Calculated properties

amorphous Si45Se55
functional: r²SCAN with HSE06's shift
remark: a learned potential made the glass; this method failed a lab check: Tauc gap, between like materials
calculated Tauc gap: 2.23 eV

amorphous 83.3SnO₂-12.5SiO₂-4.2Al₂O₃ (mol%)
functional: r²SCAN with HSE06's shift
remark: a learned potential made the glass
calculated Tauc gap: 2.53 eV
refractive index at 633 nm: 1.998

amorphous Y71Ta29 oxide
functional: r²SCAN with HSE06's shift
remark: a learned potential made the glass
calculated Tauc gap: 5.10 eV
refractive index at 633 nm: 2.036

amorphous Ge₂₅Ga₁₈As₁₄Se₄₃
functional: r²SCAN with HSE06's shift
remark: a learned potential made the glass
refractive index at 1550 nm: 3.328